First-principles data

formula & symmetry & system & theory & surface formation energy [J/m^2] \\
\hline
(221) L12 VPd3 surface & - & - & r²SCAN & 1.78 \\
(110) tetragonal Zr3Rh surface & I-42m & - & r²SCAN & 1.67 \\
BeAl2S4 & I-4 & (100) surface & r²SCAN & 0.69 \\
(110) tetragonal Hg2CdZnS4 surface & I-42m & - & r²SCAN+rVV10 & 0.50 \\